ordered In0.75Al0.25P0.25As0.75 in R3m, #160, +1.5% equibiaxial strain in (0001), other strain components zero by PET-OMat-S+D3(BJ) (machine-learned potential) → E_strain 5.013 meV/atom, direction-averaged in-plane stress σ_ip (positive for tension) 1.996 GPa
InGaAlSb3 in P3m1, #156 by PET-OMat-S (machine-learned potential) → C44 20.46 GPa, Hill-averaged Poisson ratio 0.274, estimated Vickers hardness (empirical correlation) 3.402 GPa, polycrystalline P-wave velocity 3.822 km/s, shear sound speed (polycrystalline) 2.133 km/s, Θ_D (elastic) 222.2 K
GaB3N2P2 in Imm2, #44 by DFT (LDA) → theoretical energy band gap 1.31 eV
Ni2InSb in P2_1, #4 by DFT (r2SCAN) → electronic DOS in a window of about ±0.2 eV centered on the Fermi energy 0.409 states/eV per atom
Mn2PI in P3m1, #156 by DFT (PBEsol) (remark: not the ground state) → total magnetic moment per atom 1.91 Bohr magnetons per atom
defect chalcopyrite HgAl2S4, in the HgGa2S4 lattice by DFT (r2SCAN) (remark: doubtful) → hole effective mass (harmonic mean over directions) 1.594 m₀
MgZnO2 in Pmc21, +4.5% shear strain between [001] and [100] by DFT (PBEsol) → E_strain 3.190 meV/atom, stress in shear 1.911 GPa
molybdenum disulfide, 2D sheet, uniaxial ε = -2% along the shortest lattice translation by DFT (PBE) → E_strain 4.834 meV/atom, uniaxial stress (tension positive) -2.699 N/m
ordered ZnS0.8Se0.2 in I-4m2, #119, (001) biaxial strain, ε = -2.4% by HSEsol → theoretical E_g^dir 2.928 eV
cobalt(II) bromide, 2D sheet, in the CoCl2 lattice by hybrid DFT (HSE06) → maximum atom-resolved spin moment 2.626 Bohr magnetons
Pt2Co2SiGe3 in Pm by DFT (PBEsol) → V/N 14.1 Å³ per atom
Cs4InVP4 in I222 by DFT (PBE) → longest P bond length in the first coordination shell 2.591 angstrom
ordered Ge0.25Si0.75O2 in C2/m, #12, uniaxial strain ε = +1% along [001] by SevenNet-l3i5 (machine-learned potential) → E_strain 0.692 meV/atom, uniaxial stress (tension positive) 2.648 GPa
HfMoN2 in P4/mmm, #123 by DFT (PBEsol) → E_f -1.14 eV/atom
VCoSi in Pnma, #62, -3% equibiaxial strain in (100), other strain components zero by DFT (PBE) → average nearest-neighbor distance ⟨d_NN⟩ 2.285 angstrom, shortest Co–X distance (X in the first shell) 2.194 angstrom, longest Co bond length in the first coordination shell 2.270 angstrom
ordered Cd0.5Zn0.5In2O4 in F-43m, #216 by DFT (PBE) → G_VRH 49.00 GPa, Hill-averaged Young's modulus 130.5 GPa, C11 176.3 GPa, C12 105.5 GPa, C44 60.90 GPa